Simulation summary

Task: estimate the r²SCAN+rVV10, for the best-conducting or the mean polarisation result for Cu11CoIn4S16 (P-4m2) (remark: above a zero of ε1 at 1.67 eV that is too damped to count).
Answer: energy of the lowest plasmon for the best-conducting or the mean polarisation 17.92 eV

Task: estimate the r²SCAN, for the best-conducting or the mean polarisation result for RaNbO3 (P6_3/mmc, #194) (remark: above a zero of ε1 at 0.71 eV that is too damped to count).
Answer: energy of the lowest plasmon for the best-conducting or the mean polarisation 1.84 eV

Q: What does r²SCAN, for the best-conducting or the mean polarisation give for BaPd2Al2 (I4/mmm, #139) (remark: above a zero of ε1 at 5.82 eV that is too damped to count)?
A: The energy of the lowest plasmon for the best-conducting or the mean polarisation is 10.29 eV.

Task: estimate the PBEsol, for the best-conducting or the mean polarisation result for Li5MgHf18N24 (P-3m1) (wavelength: 633, thickness: 10).
Answer: energy of the lowest plasmon for the best-conducting or the mean polarisation 1.82 eV

Q: What does r²SCAN, for the best-conducting or the mean polarisation give for LiBaO (P4/nmm, #129)?
A: The energy of the lowest plasmon for the best-conducting or the mean polarisation is 1.85 eV.

Q: What does r²SCAN, for the best-conducting or the mean polarisation give for Zr2CN (Fd-3m, #227) (remark: above a zero of ε1 at 2.09 eV that is too damped to count)?
A: The energy of the lowest plasmon for the best-conducting or the mean polarisation is 15.33 eV.

Task: estimate the r²SCAN, for the best-conducting or the mean polarisation result for Ti2Nb3W5Si8N22 (P-6m2, #187) (remark: above a zero of ε1 at 1.44 eV that is too damped to count).
Answer: energy of the lowest plasmon for the best-conducting or the mean polarisation 16.78 eV

Task: estimate the r²SCAN, for the best-conducting or the mean polarisation result for Mo4C15O3N4Cl8 (Amm2, #38).
Answer: energy of the lowest plasmon for the best-conducting or the mean polarisation 2.28 eV

Task: estimate the PBEsol, for the best-conducting or the mean polarisation result for BaN4 (I4/mmm, #139) (wavelength: 532, thickness: 10).
Answer: energy of the lowest plasmon for the best-conducting or the mean polarisation 2.69 eV

Task: estimate the r²SCAN, for the best-conducting or the mean polarisation result for Hf3C2Cl2 (R-3m, #166) (remark: above a zero of ε1 at 1.97 eV that is too damped to count).
Answer: energy of the lowest plasmon for the best-conducting or the mean polarisation 11.66 eV

Task: estimate the r²SCAN, for the best-conducting or the mean polarisation result for K12WO6 (R-3, #148).
Answer: energy of the lowest plasmon for the best-conducting or the mean polarisation 2.26 eV

Task: estimate the r²SCAN, for the best-conducting or the mean polarisation result for LiGe (I4_1/amd, #141).
Answer: energy of the lowest plasmon for the best-conducting or the mean polarisation 15.41 eV

Task: estimate the r²SCAN+D4, for the best-conducting or the mean polarisation result for Sb5Te4 (P-3m1, #164) (remark: above a zero of ε1 at 0.94 eV that is too damped to count).
Answer: energy of the lowest plasmon for the best-conducting or the mean polarisation 16.45 eV

Task: estimate the r²SCAN+rVV10, for the best-conducting or the mean polarisation result for ScTiN2 (P4/nmm, #129).
Answer: energy of the lowest plasmon for the best-conducting or the mean polarisation 1.90 eV

Task: estimate the r²SCAN+rVV10, for the best-conducting or the mean polarisation result for BiSb (R-3m, #166) (remark: above a zero of ε1 at 0.14 eV that is too damped to count).
Answer: energy of the lowest plasmon for the best-conducting or the mean polarisation 14.53 eV